First-principles data

Crystal	Symmetry	System	Theory	Remark	Result
Na3BrI2	Cm	Imm2 order	DD-RSH-CAM	-	calculated E_gap 6.48 eV
CrPd2PtNi4	P4/mmm	-	PBEsol	not the ground state	isotropic aggregate V_P 5.387 km/s; v_t (polycrystal) 2.829 km/s; Θ_D (elastic) 408.7 K
Rb2InH5	P4/mmm	-	HSE06	-	calculated E_gap 2.32 eV
LuRu2GaC	Cmcm	-	HSE06	-	formation energy per atom -0.48 eV per atom
Ba2Cu2Te2Se	C2/m	-	PBEsol	-	calculated E_gap 0.66 eV
Os2PO5	I41/amd	-	PET-MAD-S 1.6 (machine-learned potential)	-	mean atomic volume 11.6 Å^3/atom
KNi2Sb2P2	Immm	+4.5% shear strain between [010] and [001]	optB88-vdW	-	density of states within about 0.2 eV of the Fermi energy 0.420 states/eV per atom
Hf2CrSi2	C2/m	spins ferromagnetic	r²SCAN	-	mean atomic volume 16.2 Å^3/atom
C10H10O2S2	C2/c	-1.5% biaxial strain in the (010) plane	DD-r2SCANH	-	calculated lowest direct bandgap 6.398 eV
CrV3P4	Pm	+2% biaxial strain in the (001) plane, other dimensions held	HSEsol	-	density of states within about 0.2 eV of the Fermi energy 0.389 states/eV per atom; strain-induced change in total energy 12.57 meV/atom; mean in-plane stress σ_∥ (positive = tensile) 7.775 GPa
double perovskite Ba2LuRuO6	-	started as P-1	SOGGA	not the ground state	formation energy per atom -2.53 eV per atom
Hf2Ti2SnS10	C2/m	at 2 GPa	rev-vdW-DF2	-	mean atomic volume 20.0 Å^3/atom